Simulation summary

Formula & Case & Theory & Remark & Intensity-weighted band center in the harmonic approximation [cm-1] \\
\hline
α-cristobalite SiO$_{2}$(101) slab bearing 4.9 single silanols (≡Si-OH) per square nanometer of surface & band of the Si-O stretch of OH bonded to Si (mixed with the bend of OH bonded to Si; motion of the slab's own bonds; the higher in wavenumber of 2 such; 2 modes per cell) at the reacting site after the step O-H* + Hf(MeCp)2Me(OMe) → O-Hf(MeCp)2Me* + MeOH, cell area 1.6 nm² & rev-vdW-DF2 & such values missed their lab check in r2SCAN+rVV10; the product may have lower forms & 948 \\